MgCrPBr in Pmm2, [010]–[001] shear strain: +4.5% / DFT-LDA / density of states within about 0.2 eV of the Fermi level 0.374 states/eV per atom / mean Fermi velocity 3.018 10⁵ m/s / spin polarisation near the Fermi level 99.73 % / largest spin moment on one atom 3.593 μB / energy relative to the unstrained cell 2.055 meV/atom / shear stress 0.630 GPa